{"formula": "FI₅PaRb₂", "sg": "I4mm", "xc": "r2SCAN+rVV10 shifted to the HSE06 gap", "onset of direct absorption at 1 per μm [eV]": 4.70, "theoretical onset above band gap [eV]": 1.60, "onset of direct absorption at 10 per μm [eV]": 5.16, "direct absorption at 589 nm [per μm]": 0.00, "efficiency of an ideal solar cell 0.5 μm thick by direct absorption [%]": 0.3}